First-principles data

Calculations on K4P3 (space group Cmcm, orthorhombic) with r2SCAN+rVV10 yield a reflectance at 450 nm of 24 %, a reflectance at 550 nm of 16 %, a reflectance at 633 nm of 21 % and a reflectance at 650 nm of 22 %.
With r2SCAN+rVV10, we obtain for La6ZnN2 (space group I4/mmm, tetragonal) a reflectance at 450 nm of 49 %, a reflectance at 550 nm of 60 %, a reflectance at 633 nm of 67 % and a reflectance at 650 nm of 68 %.
With DFT (r2SCAN), we obtain for Sr2AuZn2 (space group Amm2, orthorhombic) a reflectance at 450 nm of 47 %, a reflectance at 550 nm of 54 %, a reflectance at 633 nm of 60 % and a reflectance at 650 nm of 61 %.
With DFT (r2SCAN), we obtain for La2YGa4 (space group Immm) a reflectance at 450 nm of 47 %, a reflectance at 550 nm of 49 %, a reflectance at 633 nm of 49 % and a reflectance at 650 nm of 49 %.